Relaxed structures from a DFT study of Be on Si's site at the Si core of the basal 90° Shockley partial in SiC (P63mc)

They can include metastable forms and reference structures, such as a clean host or a free molecule. Learned potentials proposed many of the starting structures, and made any amorphous part.

The defect in the dipole's cell (BeC448Si447, charge +1, net moment 1 μB), relaxed in r2SCAN:
896
Lattice="19.5527 -20.1928 -1.5565 17.7566 20.1928 1.5522 0 0 12.3107" pbc="T T T"
Si 8.974 -2.385 -0.184
C 8.889 -5.502 -0.063
C 17.571 -17.965 -0.022
Si 19.367 -17.342 -0.014
C 19.451 -15.45 -0.014
Si 15.94 -14.791 -0.018
Si 21.242 -14.825 -0.013
C 15.969 -12.903 -0.015
C 21.282 -12.923 -0.014
Si 14.208 -12.268 -0.016
Si 19.512 -12.288 -0.013
Si 24.852 -12.314 -0.019
C 14.205 -10.398 -0.015
C 19.52 -10.396 -0.011
C 24.864 -10.402 -0.012
Si 12.43 -9.785 -0.016
Si 17.743 -9.764 -0.011
Si 23.083 -9.76 -0.01
Si 28.432 -9.766 -0.015
C 12.412 -7.913 -0.019
C 17.721 -7.872 -0.008
C 23.075 -7.849 -0.005
C 28.44 -7.834 -0.008
Si 8.883 -7.351 -0.036
Si 14.172 -7.279 -0.011
Si 19.49 -7.241 -0.005
Si 24.855 -7.206 -0.004
Si 30.23 -7.208 -0.016
C 14.131 -5.403 -0.006
C 19.438 -5.351 0
C 24.828 -5.294 0.005
C 30.252 -5.283 -0.02
Si 10.644 -4.885 -0.018
Si 5.407 -4.812 -0.022
Si 15.876 -4.747 -0.001
Si 21.202 -4.709 0.002
Si 32.073 -4.689 -0.014
Si 26.613 -4.635 0.026
C 10.653 -3.054 -0.006
C 5.487 -2.925 -0.019
C 15.778 -2.856 0.009
C 21.092 -2.813 0.004
C 32.145 -2.778 -0.023
Si 13.992 -2.253 0.009
Si 3.787 -2.238 0.009
Si 19.273 -2.2 0.007
Si 24.671 -2.1 0.043
Si 30.356 -2.111 -0.036
C 13.792 -0.365 0.034
C 19.073 -0.315 0.013
C 35.996 -0.303 -0.014
C 24.406 -0.241 0.031
Si 17.255 0.311 0.021
Si 22.587 0.357 0.032
C 26.565 -2.704 0.073
C 4.05 -0.346 0.068
Si 5.93 0.243 0.122
Si 11.996 0.229 0.075
Si 27.316 0.574 0.168
Si 9.408 0.205 1.203
C 8.071 -3.027 1.363
C 8.97 2.095 1.414
C 20.225 -17.981 1.528
C 22.117 -15.468 1.527
C 16.802 -15.432 1.52
Si 23.919 -14.853 1.521
Si 18.583 -14.808 1.523
C 13.327 -12.877 1.523
C 18.621 -12.913 1.525
C 23.952 -12.942 1.522
Si 16.857 -12.278 1.524
Si 22.178 -12.298 1.525
C 11.55 -10.407 1.523
C 16.86 -10.397 1.526
C 22.19 -10.397 1.528
C 27.539 -10.412 1.523
Si 9.773 -9.803 1.521
Si 15.085 -9.772 1.525
Si 20.408 -9.763 1.529
Si 25.759 -9.76 1.527
C 9.765 -7.94 1.51
C 15.064 -7.89 1.526
C 20.391 -7.863 1.533
C 25.76 -7.837 1.533
Si 11.53 -7.321 1.525
Si 16.825 -7.254 1.531
Si 22.166 -7.228 1.535
Si 27.545 -7.195 1.536
C 6.255 -5.455 1.515
C 11.509 -5.461 1.53
C 16.774 -5.37 1.537
C 22.12 -5.333 1.54
C 27.549 -5.271 1.547
Si 8.029 -4.875 1.457
Si 13.243 -4.784 1.532
Si 18.529 -4.726 1.539
Si 23.891 -4.676 1.542
Si 29.368 -4.652 1.53
C 2.883 -2.871 1.539
C 13.17 -2.894 1.546
C 18.419 -2.832 1.546
C 23.782 -2.784 1.546
C 29.42 -2.737 1.526
Si 6.371 -2.358 1.526
Si 11.398 -2.309 1.529
Si 21.949 -2.177 1.547
Si 33.105 -2.174 1.519
C 1.336 -0.317 1.546
C 21.72 -0.295 1.549
C 33.339 -0.279 1.488
Si 35.151 0.338 1.516
Si 29.885 0.43 1.491
C 3.349 2.193 1.548
C 30.067 2.304 1.54
Si 5.181 2.795 1.543
Si 10.756 2.757 1.518
Si 31.857 2.904 1.531
C 5.247 4.696 1.535
C 10.691 4.659 1.533
C 16.074 4.712 1.548
C 31.918 4.784 1.534
Si 7.057 5.305 1.509
Si 12.473 5.314 1.542
Si 17.844 5.354 1.548
Si 28.424 5.464 1.54
C 7.077 7.227 1.527
C 12.446 7.226 1.543
C 17.802 7.25 1.546
C 23.123 7.279 1.546
C 28.427 7.325 1.536
Si 10.656 7.851 1.539
Si 16.016 7.869 1.545
Si 21.345 7.886 1.546
Si 26.653 7.92 1.542
C 10.658 9.771 1.542
C 16.008 9.765 1.545
C 21.331 9.764 1.543
C 26.645 9.778 1.536
Si 14.23 10.401 1.544
Si 19.559 10.395 1.544
Si 24.867 10.385 1.539
C 14.249 12.31 1.546
C 19.571 12.287 1.544
C 24.866 12.251 1.534
Si 16.039 12.929 1.545
Si 21.347 12.899 1.541
C 16.09 14.825 1.546
C 21.387 14.781 1.542
Si 17.888 15.449 1.547
Si 16.247 17.994 1.547
Si 16.616 -2.216 1.55
Si 27.605 -2.113 1.586
C 11.159 -0.42 1.596
C 16.405 -0.331 1.568
Si 3.148 0.302 1.564
Si 14.579 0.285 1.59
Si 19.918 0.327 1.551
Be 24.809 0.572 1.57
C 14.391 2.178 1.555
C 19.741 2.218 1.552
C 24.957 2.324 1.563
Si 16.163 2.821 1.553
Si 21.486 2.86 1.554
Si 26.646 2.966 1.603
C 21.405 4.746 1.55
C 26.675 4.83 1.559
Si 23.155 5.398 1.552
C 17.996 17.347 1.552
C 27.958 -0.21 1.671
C 6.744 -0.523 1.758
C 8.277 -0.526 2.471
Si 8.808 -2.356 2.906
Si 8.882 -7.337 3.044
C 8.878 -5.478 3.02
C 30.76 -0.245 2.976
Si 32.533 0.366 3.029
Si 7.943 2.718 2.972
C 7.955 4.641 3.027
C 17.565 -17.964 3.056
Si 19.362 -17.341 3.063
C 19.448 -15.449 3.063
Si 15.95 -14.778 3.061
Si 21.24 -14.824 3.064
C 15.976 -12.896 3.064
C 21.28 -12.922 3.064
Si 14.21 -12.27 3.063
Si 19.511 -12.288 3.065
Si 24.854 -12.316 3.059
C 14.207 -10.4 3.065
C 19.519 -10.397 3.067
C 24.866 -10.403 3.065
Si 12.433 -9.79 3.062
Si 17.742 -9.765 3.067
Si 23.083 -9.76 3.068
Si 28.432 -9.765 3.065
C 12.419 -7.923 3.059
C 17.72 -7.873 3.07
C 23.075 -7.849 3.072
C 28.44 -7.834 3.074
Si 14.174 -7.28 3.064
Si 19.489 -7.242 3.072
Si 24.855 -7.205 3.072
Si 30.23 -7.208 3.073
C 14.134 -5.404 3.067
C 19.437 -5.352 3.078
C 24.827 -5.295 3.077
C 30.253 -5.284 3.078
Si 5.408 -4.817 3.064
Si 10.618 -4.829 3.05
Si 15.876 -4.744 3.076
Si 21.201 -4.71 3.079
Si 32.079 -4.697 3.07
Si 26.609 -4.628 3.076
C 5.493 -2.94 3.072
C 10.575 -2.935 3.059
C 15.775 -2.852 3.086
C 21.089 -2.815 3.086
C 32.162 -2.796 3.069
C 26.554 -2.693 3.074
Si 3.782 -2.248 3.079
Si 13.983 -2.246 3.091
Si 19.272 -2.2 3.087
Si 24.656 -2.092 3.058
Si 30.388 -2.119 3.058
C 3.968 -0.35 3.107
C 13.707 -0.365 3.146
C 19.069 -0.315 3.088
C 35.987 -0.302 3.066
C 24.364 -0.249 3.055
Si 5.764 0.24 3.145
Si 0.497 0.321 3.088
Si 17.262 0.311 3.096
Si 22.571 0.346 3.082
C 6.067 2.13 3.066
C 11.668 2.12 3.089
C 17.082 2.204 3.09
C 22.37 2.241 3.094
C 32.697 2.256 3.062
C 27.535 2.392 3.141
Si 2.485 2.829 3.089
Si 13.459 2.782 3.094
Si 18.837 2.841 3.088
Si 24.099 2.906 3.083
Si 34.48 2.872 3.067
Si 29.275 3.017 3.084
C 13.382 4.681 3.084
C 18.749 4.728 3.087
C 24.039 4.79 3.099
C 29.302 4.86 3.073
Si 9.761 5.277 3.067
Si 15.162 5.334 3.087
Si 20.507 5.372 3.086
Si 25.784 5.442 3.092
Si 31.072 5.446 3.074
C 9.759 7.207 3.076
C 15.125 7.238 3.085
C 20.468 7.26 3.084
C 25.774 7.308 3.083
Si 7.978 7.859 3.07
Si 13.335 7.859 3.084
Si 18.686 7.877 3.084
Si 23.996 7.902 3.083
Si 29.312 7.926 3.076
C 13.332 9.767 3.084
C 18.673 9.764 3.083
C 23.985 9.768 3.079
Si 11.553 10.417 3.082
Si 16.899 10.399 3.083
Si 22.212 10.39 3.081
C 11.566 12.344 3.084
C 16.917 12.298 3.083
C 22.217 12.27 3.08
Si 18.699 12.918 3.083
Si 23.99 12.87 3.073
Si 13.364 12.951 3.083
C 18.75 14.808 3.085
C 13.404 14.855 3.082
Si 20.536 15.427 3.083
Si 15.216 15.467 3.084
C 15.315 17.368 3.083
Si 18.906 17.979 3.091
Si 11.825 0.22 3.191
Si 27.828 0.588 3.419
Si 8.34 0.213 4.294
C 8.056 -3.005 4.497
Si 29.944 0.545 4.45
C 8.797 2.081 4.503
C 20.224 -17.979 4.601
Si 22.034 -17.36 4.607
C 22.116 -15.466 4.601
C 16.801 -15.434 4.599
Si 23.918 -14.852 4.596
Si 18.583 -14.808 4.603
C 13.323 -12.885 4.602
C 18.622 -12.913 4.604
C 23.952 -12.941 4.597
Si 16.857 -12.278 4.604
Si 22.178 -12.298 4.602
C 11.55 -10.406 4.6
C 16.859 -10.396 4.606
C 22.19 -10.397 4.606
C 27.538 -10.413 4.6
Si 9.773 -9.804 4.595
Si 15.085 -9.77 4.603
Si 20.408 -9.762 4.607
Si 25.759 -9.759 4.605
C 9.766 -7.942 4.583
C 15.063 -7.888 4.605
C 20.392 -7.862 4.611
C 25.758 -7.835 4.611
Si 11.529 -7.319 4.589
Si 16.825 -7.254 4.609
Si 22.168 -7.227 4.612
Si 27.541 -7.187 4.613
C 6.256 -5.461 4.596
C 11.508 -5.455 4.583
C 16.773 -5.369 4.614
C 22.124 -5.33 4.618
C 27.529 -5.25 4.623
Si 8.02 -4.866 4.556
Si 13.249 -4.795 4.606
Si 18.528 -4.726 4.617
Si 23.9 -4.676 4.617
Si 29.331 -4.613 4.605
C 2.885 -2.865 4.619
C 13.185 -2.916 4.618
C 18.417 -2.833 4.624
C 23.811 -2.777 4.621
C 29.324 -2.633 4.597
Si 11.417 -2.363 4.629
Si 6.375 -2.299 4.608
Si 16.616 -2.216 4.625
Si 21.956 -2.179 4.624
Si 33.113 -2.176 4.599
C 1.351 -0.318 4.635
C 16.417 -0.33 4.633
C 21.708 -0.296 4.619
C 33.33 -0.28 4.585
Si 14.604 0.287 4.647
Si 19.903 0.328 4.627
Si 35.144 0.339 4.604
Si 25.092 0.388 4.584
C 3.364 2.187 4.632
C 14.406 2.18 4.628
C 19.733 2.219 4.629
C 24.967 2.284 4.639
C 30.136 2.39 4.604
Si 10.687 2.684 4.601
Si 5.201 2.78 4.627
Si 16.17 2.824 4.628
Si 21.475 2.864 4.621
Si 31.889 2.941 4.605
C 10.658 4.619 4.612
C 5.255 4.685 4.615
C 16.078 4.713 4.625
C 21.401 4.748 4.627
C 26.666 4.841 4.639
C 31.938 4.81 4.61
Si 7.064 5.292 4.588
Si 12.456 5.294 4.62
Si 17.846 5.355 4.625
Si 23.147 5.411 4.623
Si 28.427 5.459 4.62
C 7.08 7.219 4.605
C 12.438 7.215 4.62
C 17.803 7.251 4.623
C 23.12 7.286 4.623
C 28.428 7.322 4.617
Si 10.654 7.852 4.616
Si 16.017 7.869 4.622
Si 21.343 7.889 4.623
Si 26.652 7.918 4.619
C 10.658 9.772 4.619
C 16.008 9.766 4.622
C 21.329 9.766 4.62
C 26.644 9.776 4.613
Si 14.23 10.404 4.621
Si 19.558 10.396 4.622
Si 24.868 10.387 4.615
C 14.249 12.313 4.621
C 19.57 12.286 4.622
C 24.867 12.256 4.611
Si 16.039 12.93 4.622
Si 21.346 12.898 4.619
C 16.09 14.827 4.622
C 21.386 14.779 4.62
Si 17.888 15.451 4.624
C 17.995 17.35 4.629
Si 16.244 17.994 4.624
Si 27.374 -2.083 4.657
C 6.592 -0.403 4.687
Si 3.175 0.297 4.664
Si 26.662 2.99 4.655
C 11.029 -0.533 4.84
C 26.873 -0.242 4.764
C 9.485 -0.553 5.514
Si 8.975 -2.385 5.971
C 17.572 -17.965 6.133
Si 19.368 -17.342 6.14
C 19.452 -15.45 6.141
Si 15.941 -14.79 6.138
Si 21.243 -14.825 6.142
C 15.97 -12.902 6.141
C 21.282 -12.923 6.142
Si 14.208 -12.268 6.139
Si 19.512 -12.288 6.142
Si 24.852 -12.314 6.136
C 14.205 -10.398 6.141
C 19.52 -10.396 6.145
C 24.864 -10.402 6.143
Si 12.43 -9.784 6.139
Si 17.743 -9.764 6.144
Si 23.083 -9.76 6.145
Si 28.432 -9.766 6.14
C 12.412 -7.913 6.136
C 17.721 -7.872 6.147
C 28.44 -7.835 6.146
Si 8.883 -7.35 6.119
Si 14.172 -7.279 6.144
Si 19.489 -7.242 6.15
Si 30.231 -7.21 6.138
C 8.889 -5.502 6.092
C 14.132 -5.403 6.15
C 30.254 -5.287 6.132
Si 10.644 -4.885 6.137
Si 5.407 -4.812 6.133
Si 32.075 -4.691 6.14
C 10.654 -3.054 6.149
C 5.487 -2.926 6.136
C 32.149 -2.781 6.132
Si 30.362 -2.113 6.116
C 24.299 -0.263 6.148
C 35.995 -0.303 6.138
C 30.615 -0.215 6.057
Si 32.486 0.376 6.109
C 11.695 2.121 6.145
C 32.691 2.259 6.142
Si 7.954 2.721 6.091
Si 24.075 2.935 6.148
Si 34.479 2.871 6.149
C 7.958 4.644 6.126
Si 9.761 5.281 6.146
Si 7.978 7.859 6.147
C 23.074 -7.849 6.15
Si 24.855 -7.207 6.151
C 19.437 -5.352 6.155
C 24.828 -5.294 6.16
Si 15.876 -4.746 6.154
Si 21.201 -4.71 6.157
Si 26.614 -4.635 6.183
C 15.779 -2.855 6.165
C 21.089 -2.814 6.162
C 26.561 -2.696 6.235
Si 13.992 -2.252 6.164
Si 3.786 -2.238 6.164
Si 19.269 -2.199 6.164
Si 24.652 -2.14 6.18
C 13.793 -0.365 6.19
C 4.05 -0.346 6.223
C 19.064 -0.313 6.172
Si 11.996 0.229 6.231
Si 0.491 0.323 6.16
Si 17.249 0.311 6.178
Si 22.503 0.36 6.161
C 6.098 2.139 6.183
C 17.078 2.203 6.171
C 22.36 2.247 6.167
C 27.518 2.362 6.204
Si 13.472 2.794 6.158
Si 18.834 2.841 6.168
Si 29.278 2.965 6.156
C 13.387 4.687 6.16
C 18.748 4.728 6.166
C 24.036 4.799 6.163
C 29.294 4.827 6.157
Si 15.165 5.337 6.161
Si 20.506 5.372 6.165
Si 31.067 5.434 6.151
Si 25.784 5.451 6.171
C 9.76 7.209 6.153
C 15.127 7.24 6.161
C 20.467 7.261 6.163
C 25.772 7.313 6.162
Si 13.336 7.858 6.158
Si 18.686 7.877 6.163
Si 23.994 7.905 6.16
Si 29.312 7.928 6.154
C 13.334 9.765 6.159
C 18.673 9.765 6.161
C 23.984 9.77 6.156
Si 11.555 10.412 6.159
Si 16.899 10.399 6.161
Si 22.211 10.391 6.158
C 11.571 12.334 6.161
C 16.917 12.298 6.161
C 22.216 12.27 6.157
Si 13.366 12.948 6.162
Si 18.699 12.918 6.161
Si 23.99 12.867 6.152
C 18.75 14.81 6.162
C 13.41 14.851 6.163
Si 20.537 15.43 6.162
Si 15.219 15.466 6.162
C 15.321 17.367 6.163
Si 18.907 17.979 6.171
Si 5.93 0.243 6.277
Si 27.229 0.561 6.418
Si 9.408 0.205 7.359
C 8.071 -3.027 7.518
Si 8.029 -4.875 7.612
C 33.343 -0.28 7.641
Si 29.916 0.417 7.647
Si 25.02 0.539 7.633
C 8.97 2.095 7.569
C 20.225 -17.981 7.683
C 22.117 -15.468 7.682
C 16.804 -15.431 7.676
Si 23.919 -14.853 7.676
Si 18.584 -14.807 7.678
C 13.327 -12.877 7.678
C 18.622 -12.912 7.68
C 23.952 -12.942 7.677
Si 16.858 -12.278 7.679
Si 22.178 -12.298 7.681
C 11.55 -10.405 7.678
C 16.86 -10.396 7.681
C 22.19 -10.397 7.684
C 27.539 -10.412 7.679
Si 9.773 -9.802 7.676
Si 15.085 -9.772 7.681
Si 20.408 -9.763 7.684
Si 25.759 -9.761 7.682
C 9.765 -7.94 7.665
C 15.064 -7.89 7.682
C 20.391 -7.863 7.688
C 25.76 -7.837 7.689
Si 11.53 -7.321 7.681
Si 16.825 -7.254 7.686
Si 22.166 -7.23 7.69
Si 27.546 -7.198 7.69
C 6.255 -5.455 7.67
C 11.509 -5.461 7.686
C 16.774 -5.369 7.692
C 22.119 -5.334 7.696
C 27.553 -5.274 7.7
Si 13.243 -4.784 7.688
Si 18.529 -4.726 7.696
Si 23.891 -4.686 7.698
Si 29.376 -4.661 7.685
C 2.883 -2.871 7.695
C 13.17 -2.894 7.702
C 18.419 -2.832 7.704
C 23.782 -2.787 7.706
C 29.437 -2.752 7.68
Si 6.371 -2.358 7.681
Si 11.398 -2.309 7.684
Si 16.615 -2.216 7.707
Si 21.943 -2.183 7.705
Si 33.108 -2.175 7.673
Si 27.636 -2.119 7.744
C 1.335 -0.317 7.7
C 16.405 -0.33 7.728
C 21.713 -0.295 7.711
Si 3.147 0.302 7.72
Si 14.579 0.285 7.747
Si 19.904 0.328 7.712
Si 35.153 0.338 7.67
C 3.349 2.193 7.703
C 14.391 2.178 7.712
C 19.737 2.219 7.708
C 30.078 2.297 7.696
C 24.933 2.372 7.713
Si 5.181 2.795 7.698
Si 10.756 2.757 7.673
Si 16.163 2.821 7.709
Si 21.476 2.869 7.707
Si 31.861 2.903 7.686
Si 26.675 3.002 7.745
C 5.247 4.696 7.69
C 10.691 4.659 7.688
C 16.074 4.712 7.704
C 21.403 4.749 7.706
C 26.669 4.848 7.716
C 31.92 4.784 7.689
Si 7.057 5.305 7.664
Si 12.473 5.314 7.698
Si 17.844 5.354 7.704
Si 23.149 5.406 7.707
Si 28.429 5.469 7.693
C 7.077 7.227 7.683
C 12.446 7.226 7.698
C 17.802 7.25 7.702
C 23.122 7.282 7.701
C 28.427 7.327 7.692
Si 10.656 7.851 7.694
Si 16.016 7.869 7.701
Si 21.343 7.887 7.701
Si 26.652 7.923 7.697
C 10.658 9.771 7.697
C 16.008 9.765 7.7
C 21.33 9.765 7.698
C 26.645 9.78 7.691
Si 14.23 10.401 7.699
Si 19.558 10.396 7.699
Si 24.867 10.386 7.694
C 14.249 12.31 7.7
C 19.571 12.287 7.699
C 24.866 12.252 7.69
Si 16.039 12.929 7.7
Si 21.346 12.899 7.697
C 16.09 14.825 7.701
C 21.387 14.781 7.697
Si 17.888 15.449 7.702
C 17.996 17.347 7.706
Si 16.247 17.994 7.701
C 11.159 -0.42 7.751
C 28.079 -0.236 7.846
C 6.744 -0.523 7.913
C 8.277 -0.526 8.627
Si 8.808 -2.356 9.061
C 30.786 -0.249 9.14
Si 7.943 2.718 9.127
C 17.566 -17.964 9.213
Si 19.363 -17.341 9.219
C 19.449 -15.449 9.218
Si 15.952 -14.776 9.216
Si 21.24 -14.824 9.219
C 15.977 -12.894 9.219
C 21.281 -12.922 9.219
Si 14.21 -12.27 9.219
Si 19.511 -12.288 9.22
Si 24.854 -12.316 9.214
C 14.207 -10.4 9.22
C 19.519 -10.396 9.223
C 24.866 -10.403 9.221
Si 12.433 -9.789 9.217
Si 17.742 -9.765 9.222
Si 23.083 -9.761 9.223
Si 28.433 -9.766 9.22
C 12.419 -7.923 9.214
C 17.72 -7.873 9.225
C 23.075 -7.849 9.228
C 28.441 -7.835 9.229
Si 8.882 -7.337 9.2
Si 14.174 -7.28 9.219
Si 19.49 -7.242 9.228
Si 24.856 -7.208 9.229
Si 30.232 -7.211 9.229
C 8.878 -5.478 9.175
C 14.134 -5.404 9.223
C 19.437 -5.352 9.234
C 24.829 -5.295 9.233
C 30.257 -5.289 9.235
Si 5.407 -4.817 9.219
Si 10.618 -4.829 9.206
Si 15.875 -4.745 9.231
Si 21.202 -4.71 9.237
Si 32.082 -4.699 9.225
Si 26.617 -4.639 9.229
C 5.493 -2.94 9.227
C 10.575 -2.935 9.214
C 15.774 -2.852 9.242
C 21.091 -2.814 9.246
C 32.169 -2.799 9.225
C 26.569 -2.701 9.226
Si 3.781 -2.248 9.234
Si 13.983 -2.246 9.246
Si 19.273 -2.201 9.245
Si 24.681 -2.139 9.22
Si 30.4 -2.121 9.213
C 35.987 -0.301 9.222
C 24.425 -0.246 9.194
Si 0.497 0.321 9.243
Si 22.556 0.362 9.235
Si 32.55 0.367 9.188
C 6.067 2.13 9.222
C 11.667 2.12 9.245
C 17.084 2.204 9.247
C 22.368 2.246 9.247
C 32.703 2.257 9.218
Si 2.485 2.829 9.245
Si 18.838 2.842 9.248
Si 34.484 2.874 9.222
Si 29.283 3.017 9.232
C 7.955 4.641 9.182
C 13.382 4.681 9.24
C 18.75 4.728 9.244
C 29.302 4.86 9.226
Si 9.761 5.277 9.222
Si 15.162 5.334 9.243
Si 20.507 5.373 9.245
Si 31.074 5.447 9.228
C 9.759 7.207 9.232
C 15.125 7.238 9.24
C 20.468 7.261 9.241
C 25.773 7.314 9.239
Si 7.978 7.859 9.226
Si 13.335 7.859 9.239
Si 18.686 7.877 9.24
Si 23.995 7.906 9.24
Si 29.312 7.928 9.231
C 13.333 9.767 9.239
C 18.673 9.765 9.238
C 23.984 9.77 9.234
Si 11.553 10.416 9.237
Si 16.899 10.399 9.239
Si 22.211 10.391 9.236
C 11.566 12.343 9.239
C 16.917 12.298 9.239
C 22.216 12.271 9.235
Si 13.364 12.95 9.238
Si 18.699 12.918 9.239
Si 23.99 12.87 9.228
C 18.749 14.808 9.24
C 13.406 14.853 9.237
Si 20.536 15.427 9.238
Si 15.217 15.466 9.239
C 15.317 17.367 9.238
Si 18.905 17.979 9.246
C 3.968 -0.35 9.262
C 13.706 -0.365 9.302
C 19.076 -0.314 9.253
Si 5.764 0.24 9.3
Si 11.825 0.22 9.347
Si 17.263 0.312 9.257
C 27.534 2.388 9.284
Si 13.459 2.782 9.25
Si 24.078 2.934 9.271
C 24.039 4.799 9.253
Si 25.784 5.454 9.252
Si 27.874 0.584 9.558
Si 8.34 0.213 10.449
Si 29.971 0.555 10.604
C 9.766 -7.942 10.738
Si 11.528 -7.319 10.744
C 11.508 -5.455 10.739
Si 8.02 -4.866 10.711
C 8.056 -3.006 10.652
C 29.329 -2.635 10.75
C 33.334 -0.28 10.747
C 8.797 2.081 10.659
Si 7.064 5.292 10.744
C 20.224 -17.979 10.757
Si 22.035 -17.36 10.763
C 22.116 -15.466 10.757
C 16.801 -15.433 10.755
Si 23.918 -14.852 10.751
Si 18.583 -14.808 10.758
C 13.323 -12.884 10.757
C 18.622 -12.913 10.759
C 23.952 -12.941 10.753
Si 16.858 -12.278 10.759
Si 22.178 -12.298 10.758
C 11.55 -10.406 10.756
C 16.86 -10.396 10.761
C 22.19 -10.397 10.761
C 27.539 -10.413 10.756
Si 9.773 -9.804 10.752
Si 15.085 -9.77 10.759
Si 20.409 -9.762 10.762
Si 25.759 -9.76 10.76
C 15.063 -7.888 10.76
C 20.393 -7.861 10.766
C 25.759 -7.836 10.767
Si 16.825 -7.254 10.764
Si 22.17 -7.226 10.768
Si 27.542 -7.19 10.768
C 6.256 -5.461 10.752
C 16.773 -5.37 10.77
C 22.128 -5.327 10.773
C 27.532 -5.254 10.778
Si 13.249 -4.795 10.762
Si 18.528 -4.726 10.773
Si 23.904 -4.672 10.776
Si 29.334 -4.617 10.76
C 2.885 -2.865 10.775
C 13.184 -2.916 10.773
C 18.417 -2.834 10.78
C 23.824 -2.766 10.781
Si 11.416 -2.363 10.785
Si 6.375 -2.299 10.764
Si 16.616 -2.217 10.781
Si 21.968 -2.18 10.782
Si 33.115 -2.175 10.757
Si 27.388 -2.1 10.812
C 6.592 -0.403 10.842
C 1.351 -0.317 10.791
C 16.417 -0.331 10.79
C 21.757 -0.293 10.786
Si 3.175 0.297 10.819
Si 14.604 0.287 10.803
Si 19.925 0.329 10.789
Si 35.147 0.339 10.763
Si 25.123 0.4 10.793
C 3.364 2.187 10.787
C 14.406 2.18 10.784
C 19.741 2.218 10.787
C 24.971 2.289 10.786
C 30.142 2.4 10.758
Si 10.687 2.684 10.757
Si 5.201 2.781 10.782
Si 16.17 2.824 10.784
Si 21.482 2.863 10.795
Si 31.896 2.947 10.759
Si 26.663 2.997 10.797
C 10.657 4.619 10.768
C 5.255 4.685 10.77
C 16.079 4.713 10.78
C 21.404 4.747 10.784
C 26.668 4.844 10.792
C 31.94 4.814 10.765
Si 12.456 5.294 10.775
Si 17.846 5.355 10.782
Si 23.149 5.41 10.791
Si 28.428 5.462 10.774
C 7.08 7.219 10.76
C 12.438 7.215 10.775
C 17.803 7.251 10.779
C 23.121 7.285 10.779
C 28.428 7.323 10.772
Si 10.654 7.852 10.771
Si 16.017 7.87 10.778
Si 21.343 7.889 10.779
Si 26.652 7.92 10.777
C 10.658 9.771 10.775
C 16.008 9.766 10.777
C 21.329 9.765 10.776
C 26.644 9.777 10.769
Si 14.23 10.404 10.777
Si 19.558 10.396 10.777
Si 24.868 10.387 10.772
C 14.249 12.313 10.777
C 19.57 12.286 10.777
C 24.867 12.256 10.766
Si 16.039 12.93 10.777
Si 21.346 12.898 10.775
C 16.09 14.826 10.778
C 21.386 14.779 10.776
Si 17.888 15.451 10.779
C 17.995 17.35 10.784
Si 16.245 17.994 10.779
C 26.905 -0.249 10.886
C 11.028 -0.533 10.995
C 9.485 -0.554 11.67
C 30.605 -0.209 12.219
Si 7.954 2.721 12.246
Si 0.492 0.323 12.317
Si 32.485 0.378 12.269
C 6.098 2.139 12.338
C 11.694 2.121 12.3
C 17.08 2.203 12.326
C 22.377 2.245 12.326
C 32.69 2.26 12.299
C 27.516 2.361 12.342
Si 13.472 2.794 12.313
Si 18.838 2.84 12.326
Si 24.106 2.909 12.346
Si 34.479 2.871 12.305
Si 29.282 2.974 12.308
C 7.958 4.644 12.282
C 13.387 4.688 12.315
C 18.749 4.727 12.321
C 24.041 4.79 12.318
C 29.293 4.831 12.31
Si 9.761 5.281 12.302
Si 15.165 5.337 12.317
Si 20.508 5.37 12.323
Si 25.785 5.444 12.333
Si 31.067 5.435 12.306
C 9.76 7.209 12.309
C 15.127 7.24 12.316
C 20.468 7.26 12.318
C 25.774 7.309 12.318
Si 7.978 7.859 12.303
Si 13.336 7.858 12.313
Si 18.686 7.877 12.318
Si 23.996 7.903 12.318
Si 29.312 7.928 12.31
C 13.334 9.765 12.314
C 18.673 9.764 12.316
C 23.985 9.769 12.311
Si 11.555 10.412 12.315
Si 16.899 10.398 12.316
Si 22.212 10.39 12.314
C 11.571 12.334 12.318
C 16.917 12.298 12.316
C 22.217 12.269 12.313
Si 13.366 12.948 12.318
Si 18.699 12.918 12.316
Si 23.99 12.867 12.307
C 18.75 14.809 12.317
C 13.41 14.851 12.32
Si 20.537 15.43 12.317
Si 15.219 15.466 12.318
C 15.321 17.367 12.319
Si 18.907 17.98 12.327
